Simulation summary

cyclo[CH(SiCl3)CHCHCHCH] adsorbed on Si-terminated tetragonal MoSi2(112) / rev-vdW-DF2 / d_min(C–Si), adsorbate C to surface Si: 2.00 angstrom / longest Cl–Si bond in the adsorbed species: 2.06 angstrom / Si-C bond length of the adsorbed species: 1.86 angstrom / maximum C-C bond length within the adsorbate: 1.56 angstrom
ring-C6 adsorbed on Ru/Si-terminated CsCl-type RuSi(110), ring-C6: a ring of bare carbon atoms / rev-vdW-DF2 (remark: the surface itself rearranges) / d_min(C–Si), adsorbate C to surface Si: 1.88 angstrom / d_min(C–Ru), adsorbate C to surface Ru: 2.09 angstrom / maximum C-C bond length within the adsorbate: 1.47 angstrom
adsorbed cyclo[CH(SiCl3)CHCHCHCH] on the Si-terminated CoSi2(111) surface / rev-vdW-DF2 / d_min(C–Si), adsorbate C to surface Si: 2.20 angstrom / longest Cl–Si bond in the adsorbed species: 2.05 angstrom / Si-C bond length of the adsorbed species: 1.89 angstrom / maximum C-C bond length within the adsorbate: 1.52 angstrom
CNH2 on the Ni/Si-terminated NiSi(010) surface (b < a < c setting) / rev-vdW-DF2 / d_min(C–Si), adsorbate C to surface Si: 1.89 angstrom / d_min(C–Ni), adsorbate C to surface Ni: 2.20 angstrom / d_min(N–Ni), adsorbate N to surface Ni: 2.07 angstrom / C-N bond length of the adsorbed species: 1.41 angstrom / N-H bond length of the adsorbed species: 1.02 angstrom
CH2NH on the Si-terminated (10-12) surface of TaSi2 / rev-vdW-DF2 (remark: the surface itself rearranges) / d_min(C–Si), adsorbate C to surface Si: 1.92 angstrom / d_min(N–Ta), adsorbate N to surface Ta: 2.22 angstrom / C-H bond length of the adsorbed species: 1.10 angstrom / C-N bond length of the adsorbed species: 1.49 angstrom / N-H bond length of the adsorbed species: 1.02 angstrom
CCN adsorbed on Si-terminated t-WSi2(112) / rev-vdW-DF2 / d_min(C–Si), adsorbate C to surface Si: 1.89 angstrom / d_min(C–W), adsorbate C to surface W: 2.30 angstrom / d_min(N–Si), adsorbate N to surface Si: 1.81 angstrom / length of the C–C bond in the adsorbed state: 1.39 angstrom / C-N bond length of the adsorbed species: 1.27 angstrom
adsorbed cyclo[CH(SiI3)CHCHCHCH] on the Si-terminated NiSi2(111) surface / rev-vdW-DF2 / d_min(C–Si), adsorbate C to surface Si: 2.02 angstrom / longest I–Si bond in the adsorbed species: 2.48 angstrom / Si-C bond length of the adsorbed species: 1.90 angstrom / maximum C-C bond length within the adsorbate: 1.54 angstrom
CH2C on Co/Si-terminated CoSi(100) / rev-vdW-DF2 / d_min(C–Si), adsorbate C to surface Si: 1.81 angstrom / d_min(C–Co), adsorbate C to surface Co: 1.96 angstrom / length of the C–C bond in the adsorbed state: 1.39 angstrom / longest C–H bond in the adsorbed species: 1.10 angstrom
1,3-dimethylimidazol-2-ylidene adsorbed on amorphous SiO2 with 4.1 Si-CH3 per nm², coverage 0.69 per nm², intact / r²SCAN+rVV10 (remark: one small patch, and a learned potential made the glass) / d_min(C_ads-Si_surf): 2.02 angstrom / maximum change in C–N bond length upon adsorption: 0.011 angstrom
CHCHC(ads) on TiSi2(021) (C49 structure, Si termination, a < c < b) / rev-vdW-DF2 / d_min(C–Si), adsorbate C to surface Si: 1.85 angstrom / d_min(C–Ti), adsorbate C to surface Ti: 2.14 angstrom / maximum C-C bond length within the adsorbate: 1.42 angstrom / C-H bond length of the adsorbed species: 1.10 angstrom
CH3CHC on the Si-terminated (110) surface of Mo3Si / rev-vdW-DF2 / d_min(C–Si), adsorbate C to surface Si: 1.86 angstrom / d_min(C–Mo), adsorbate C to surface Mo: 2.15 angstrom / maximum C-C bond length within the adsorbate: 1.51 angstrom / C-H bond length of the adsorbed species: 1.10 angstrom
CH3 on the 2×1 reconstructed Si(100) surface terminated by one Cl per dimer atom, coverage 0.85 per nm², intact / r²SCAN+rVV10 (remark: a bond of the surface opens) / d_min(C_ads-Si_surf): 1.88 angstrom / maximum change in C–H bond length upon adsorption: 0.014 angstrom
Si-terminated PtSi(011) with adsorbed cyclo[C(CH2)CHCHCHCH] (axes b < a < c) / rev-vdW-DF2 / d_min(C–Si), adsorbate C to surface Si: 1.93 angstrom / maximum C-C bond length within the adsorbate: 1.48 angstrom
CH3CH2CH on Ni-terminated δ-Ni2Si(100), indexed with b < a < c / rev-vdW-DF2 / d_min(C–Si), adsorbate C to surface Si: 1.87 angstrom / d_min(C–Ni), adsorbate C to surface Ni: 2.01 angstrom / longest C–H bond in the adsorbed species: 1.11 angstrom / maximum C-C bond length within the adsorbate: 1.53 angstrom
CH3 adsorbed on Si-terminated NbSi2(10-12) / rev-vdW-DF2 / d_min(C–Si), adsorbate C to surface Si: 1.92 angstrom / d_min(C–Nb), adsorbate C to surface Nb: 2.67 angstrom / d_min(H–Nb), adsorbate H to surface Nb: 2.18 angstrom / longest C–H bond in the adsorbed species: 1.13 angstrom
CH* on Si-terminated TiSi(210) (cell axes b < c < a) / rev-vdW-DF2 / d_min(C–Si), adsorbate C to surface Si: 1.88 angstrom / d_min(C–Ti), adsorbate C to surface Ti: 2.02 angstrom / C-H bond length of the adsorbed species: 1.10 angstrom
CH3C(C)CH2 on the Si-terminated (110) surface of Mo5Si3 / rev-vdW-DF2 / d_min(C–Si), adsorbate C to surface Si: 1.92 angstrom / d_min(C–Mo), adsorbate C to surface Mo: 2.11 angstrom / maximum C-C bond length within the adsorbate: 1.53 angstrom / longest C–H bond in the adsorbed species: 1.11 angstrom
CNH adsorbed on Si-terminated HfSi(210) (axes b < c < a) / rev-vdW-DF2 / d_min(C–Si), adsorbate C to surface Si: 2.01 angstrom / d_min(C–Hf), adsorbate C to surface Hf: 2.15 angstrom / d_min(N–Hf), adsorbate N to surface Hf: 2.30 angstrom / C-N bond length of the adsorbed species: 1.38 angstrom / N-H bond length of the adsorbed species: 1.03 angstrom
CHCHCHCCH* on Si-terminated IrSi(011) (setting with b < a < c) / rev-vdW-DF2 / d_min(C–Si), adsorbate C to surface Si: 1.88 angstrom / d_min(C–Ir), adsorbate C to surface Ir: 2.04 angstrom / C-H bond length of the adsorbed species: 1.10 angstrom / maximum C-C bond length within the adsorbate: 1.45 angstrom